DFT results

According to SevenNet-0 (machine-learned potential), Cd4HgMgS6 in No. 8 has a bulk modulus B_0 of 52 GPa.
At the DFT (PBEsol) level, HZO (HfZrO4) in No. 88 shows a HfO2–ZrO2 mixing energy (P42/nmc endmembers as reference) of 0.360 meV atom⁻¹.
According to DFT (PBEsol), the (11-20) surface of Pb4SnTe5 in R-3m (4.5 Å film) has a theoretical VBM–CBM gap of 0.94 eV. Experiment gives Pb0.8Sn0.2Te (alloy, Fm-3m) a band gap of 0.21 eV (300 K, p-type, electrolyte contact, near-surface region, capacitance-voltage extrapolation).
According to DFT (PBEsol), MoTi in No. 65 has an E_form of -0.09 eV per atom.
According to SevenNet-0 (machine-learned potential), a freestanding sheet of titanium tribromide (TiBr3) in No. 2 (1-layer) (remark: doubtful: it includes the strain energy of another functional's geometry) has an E_form of -1.37 eV per atom.
According to DFT-LDA, Ge4MgO12Zn3 in No. 5 (remark: doubtful: it includes the strain energy of another functional's geometry) has an E_form of -1.98 eV per atom.
According to DFT (PBEsol), Tl(Cl)^{0} (next to 3 Na and 3 Tl) in BrCl4Na4Tl in No. 166 (supercell of 30 atoms) has a theoretical widest band gap in the vicinity of the Fermi level of 2.051 eV and a theoretical occupied-unoccupied gap of 0.000 eV.
According to HSE06@PBE, a (001) slab of CaMgO4 in No. 14 (d_slab = 10.3 Å) has a theoretical VBM–CBM gap of 4.93 eV.
At the DFT (PBE) level, the (010) surface of CoNiGeSi in Pmc21 (11.6 Å film) (remark: doubtful: it includes the strain energy of another functional's geometry) shows a surface energy γ of 2.30 J m-2.
At the PET-OMat-S (machine-learned potential) level, L12 AlCu3 in Pm-3m shows a volume per atom of 12.4 Å3/atom.
At the DFT (PBE) level, a (11-20) slab of ErLaO3 in No. 156 (d_slab = 3.8 Å) shows a surface energy γ of 0.85 J m-2.
At the PBE+D3(BJ) level, a freestanding sheet of 2H β-gallium selenide (2-layer) shows an ionization potential (IP) of 5.50 eV. Measurements on GaSe (phase not stated) find an ionisation energy of 5.4 eV.
At the DFT (PBEsol) level, GaSbTi in No. 43 shows a density of states within about 0.2 eV of the Fermi energy of 0.385 states/eV per atom.
According to r²SCAN+rVV10, S3TeW2 in No. 31 has a reciprocal of the direction-averaged inverse hole effective mass of 0.791 m₀.
According to r2SCAN meta-GGA, hcp Ir in P63/mmc has a density of states within about 0.4 eV of the Fermi energy of 1.186 states/eV per atom.
At the PW91 level, a (001) slab of m-hafnium oxide (d_slab = 5.2 Å) (remark: doubtful: it includes the strain energy of another functional's geometry) shows a surface energy γ of 1.26 J m-2.